[r2SCAN (on a learned potential's structures, which DFT didn't relax again where its forces were small, with any size correction from that potential's own relaxations)] Ba3Hf2O7 (I4/mmm): migration energy Em of H_i along the easiest route = 0.582 eV
[r2SCAN (on a learned potential's structures, which DFT didn't relax again where its forces were small, with any size correction from that potential's own relaxations)] BaY2O4 (Pnma): migration energy Em of H_i along the easiest route = 0.435 eV
[r2SCAN+U (on a learned potential's structures, which DFT didn't relax again where its forces were small, with any size correction from that potential's own relaxations)] Ti4Fe3CaO12 (#204) (remark: here with no correction for the supercell's size): migration energy Em of H_i along the easiest route = 0.392 eV
[r2SCAN (on a learned potential's structures, which DFT didn't relax again where its forces were small, with any size correction from that potential's own relaxations)] V2Mg3O8 (#64): migration energy Em of H_i along the easiest route = 0.419 eV